Simulation summary

Cu3Al3SiSe8 [P-4] by optPBE-vdW -> theoretical band gap 1.19 eV
KNaLiAs [R3m] by HSE06 -> theoretical smallest direct gap 0.567 eV
Lu4SnC2Sb [P-6m2] by PET-OMat-S (machine-learned potential) -> lowest optical phonon at the zone centre (negative if imaginary) 35.48 cm⁻¹
Be3Hg2ZnS6 [P3m1] by HSE06 -> theoretical band gap 1.12 eV
GaAl3N2As2 [Cm] by rVV10 -> density of states within about 0.2 eV of the Fermi level 0.044 states/eV per atom
MgZn4S3Te2 [Imm2], +2% uniaxial strain along [100], other dimensions held by vdW-DF3-opt1 -> theoretical band gap 0.94 eV
Pb2SeTe [P-6m2] by r²SCAN -> volume 39.6 Å³/atom
MnFeB2 [Imm2] by MACE-MPA-0 (machine-learned potential) -> volume 8.7 Å³/atom
InAl4SbAs4 [Imm2] by AM05 -> hole mass (harmonic mean over directions) 0.190 m_e
Ag2MgGeS2Se2 [Fmm2] by PBEsol (remark: without LO-TO splitting) -> highest zone-center phonon 341 cm-1
Ba2SrCaS4 [P2/m], uniaxial strain ∥ [100]: +1.5% by PBEsol (remark: without LO-TO splitting) -> highest zone-center phonon 246 cm-1
YCoGa2 [Cmcm] by PBEsol -> density of states within about 0.2 eV of the Fermi level 0.820 states/eV per atom, shear modulus (Hill average) 39.09 GPa, Young's modulus (Hill average) 104.0 GPa, Poisson's ratio (Hill average) 0.330, longitudinal speed of sound in a polycrystal 4.648 km/s, transverse speed of sound in a polycrystal 2.339 km/s
MoFe2ScN [P4/mmm] by r²SCAN+rVV10 (remark: not the ground state) -> density of states within about 0.2 eV of the Fermi level 0.516 states/eV per atom, spin polarisation near the Fermi level -67.44 %, largest spin moment on one atom 2.399 μB
GaAl3AsSb3 [P3m1], uniaxial strain ∥ [0001]: +2.4% by PET-OMAD-S (machine-learned potential) -> lowest optical phonon at the zone centre (negative if imaginary) 42.27 cm⁻¹
Ga3BP3Sb [P3m1] by HSE06 -> density of states within about 0.2 eV of the Fermi level 0.110 states/eV per atom, shear modulus (Hill average) 35.49 GPa, Young's modulus (Hill average) 93.02 GPa, elastic constant C11 119.4 GPa, elastic constant C12 65.12 GPa, elastic constant C13 40.87 GPa
Sc2GeS [P63/mmc] by PBEsol -> elastic constant C33 172.5 GPa, elastic constant C44 71.67 GPa, Poisson's ratio (Hill average) 0.319, longitudinal speed of sound in a polycrystal 5.641 km/s, transverse speed of sound in a polycrystal 2.906 km/s, elastic Debye temperature 363.5 K
Cs2KAsF6 [Fm-3m] by PBEsol -> lowest optical phonon at the zone centre (negative if imaginary) 20.41 cm⁻¹
ZrTa3Ga2 [Fmm2] by SOGGA -> volume 17.1 Å³/atom
As4O7 [P-1] by HSE06 -> volume 14.3 Å³/atom
NbV2Mo [C2] by SOGGA -> volume 14.6 Å³/atom
MgSn8 [I4/mmm] by HSE06 -> theoretical band gap 0.00 eV
CdZn4Te4S [I-4] by PBEsol -> hole mass (harmonic mean over directions) 0.212 m_e, shear modulus (Hill average) 23.09 GPa, Young's modulus (Hill average) 60.38 GPa, elastic constant C11 77.90 GPa, elastic constant C12 36.28 GPa
Si5GeSn4 [R3m], at 1 GPa by HSE06 (remark: doubtful) -> theoretical band gap 0.28 eV
Mg2GeSe4 [Fd-3m], at 1.5 GPa by HSE06 -> theoretical band gap 0.24 eV [observed: Mg2GeSe4 (orthorhombic, Pnma) at ambient pressure: band gap 2.02 eV (single crystal)]